| Compound | Space group | Case | Theory | Result |
|---|---|---|---|---|
| orthorhombic CuCoTiSe4 | Imma | - | r2SCAN | cell volume per atom 19.4 Å³/atom |
| rhombohedral B13C2 | R-3m | substitutional N on the B site (next to 6 B), N doping level: 7.69% | TM | near-Fermi-level density of states (DOS, window half-width ≈ 0.4 eV) 0.066 states/eV per atom |
| triclinic Hf2Nb2Ta3TiC8 | P1 | - | LDA | calculated VBM–CBM gap 0.00 eV |
| Y3Ag2Al | P-3m1 | (10-10) surface, 4.4 Å film | r²SCAN+SOC | E_surf 1.16 J m⁻² |
| CsRbAu2 | Amm2 | (110) surface, 12.1 Å film | PBEsol | EA 2.41 eV |
| WSnS4 | Cm | Fe substituting for W, 1 in 6 | HSE06 | near-Fermi-level density of states (DOS, window half-width ≈ 0.4 eV) 0.150 states/eV per atom; spin polarization P close to the Fermi level 9.22 %; total magnetic moment per cell 0.190 μB; largest single-site spin moment (m_max) 2.739 μB |
| monoclinic Sc3In3Ga2N8 | P2/m | - | r2SCAN | lattice parameter a 5.479 Å; lattice parameter b 6.376 Å; unit-cell parameter c 5.543 Å |
| inverse perovskite Ce3AlC | - | substitutional Sn on the Al site, 1 out of 8 | PBEsol | substitution energy E_sub -1.41 eV |